First-principles data

At the r2SCAN meta-GGA level, URuSn intermetallic (space group P-62m, hexagonal) shows a mean Bader charge (U) of 1.33 e, a mean Bader charge (Ru) of -1.21 e and a mean Bader charge (Sn) of -0.13 e.

According to r2SCAN meta-GGA, ruthenarsenite (ruthenium arsenide) has a mean Bader charge (Ru) of 0.05 e and a mean Bader charge (As) of -0.05 e.